Relaxed structures from a DFT study of a free-standing 2.08 nm thick (0001) film of Pt2Al3 (P-3m1); 20 atomic layers, both faces Al-terminated and cut 0.97 Å above the next Pt layer

They can include metastable forms, forms that only their symmetry keeps from distorting, and reference structures, such as a clean host or a free molecule. Many lattices were held, and may come from another functional.

A film (12 Al and 8 Pt atoms), relaxed in PBEsol:
20
Lattice="4.2083 0 0 2.1041 3.6445 0 0 0 34.2" pbc="T T F"
Al 2.104 1.215 7.589
Pt 4.208 2.43 8.442
Al 0 0 9.252
Pt 2.104 1.215 10.211
Al 4.208 2.43 11.128
Al 2.104 1.215 12.689
Pt 4.208 2.43 13.656
Al 0 0 14.503
Pt 2.104 1.215 15.357
Al 4.208 2.43 16.341
Al 2.104 1.215 17.859
Pt 4.208 2.43 18.843
Al 0 0 19.697
Pt 2.104 1.215 20.544
Al 4.208 2.43 21.511
Al 2.104 1.215 23.072
Pt 4.208 2.43 23.989
Al 0 0 24.948
Pt 2.104 1.215 25.758
Al 4.208 2.43 26.611

A film (12 Al and 8 Pt atoms), relaxed in r2SCAN:
20
Lattice="4.2083 0 0 2.1041 3.6445 0 0 0 34.2" pbc="T T F"
Al 2.104 1.215 7.592
Pt 4.208 2.43 8.419
Al 0 0 9.223
Pt 2.104 1.215 10.215
Al 4.208 2.43 11.118
Al 2.104 1.215 12.682
Pt 4.208 2.43 13.643
Al 0 0 14.502
Pt 2.104 1.215 15.369
Al 4.208 2.43 16.335
Al 2.104 1.215 17.865
Pt 4.208 2.43 18.831
Al 0 0 19.698
Pt 2.104 1.215 20.557
Al 4.208 2.43 21.518
Al 2.104 1.215 23.082
Pt 4.208 2.43 23.985
Al 0 0 24.977
Pt 2.104 1.215 25.781
Al 4.208 2.43 26.608
